Crystal; Case; Functional; H-Si bond distance at the defect in the 64-site cell with one k-point [Å]; Average distance between the defect S and its 3 neighbouring Si atoms in a supercell of 64 lattice sites sampled at a single k-point [Å]
elemental silicon (Si); S_Si-H_i, trigonal C_3v center, charge q = +1; PBEsol at r2SCAN's lattice; 1.555; 2.331